DFT results

Crystal  Symmetry  Case  Method  Remark  Result
zinc-blende SZn  -  uniaxially strained by -2% along [111]  Stillinger-Weber (force field)  -  energy relative to the unstrained structure 1.723 meV atom⁻¹; uniaxial normal stress (compression negative) -1.443 GPa
SnSi4C5  Cm  -  PET-OMAD-S (machine-learned potential)  without LO-TO splitting  maximum zone-center phonon frequency (no LO-TO splitting) 846 cm-1
Ni3Au3Sn2  Pm  +1% biaxial strain in the (001) plane  PBE  doubtful: the average over energy may be far from the value at the Fermi level itself, and can even change the other way  average DOS within approximately ±0.2 eV of the Fermi level 0.516 states/eV per atom
europium nickel arsenide EuNi₂As₂  I4/mmm  -  SevenNet-0 (machine-learned potential)  -  cell volume per atom 17.1 Å³ per atom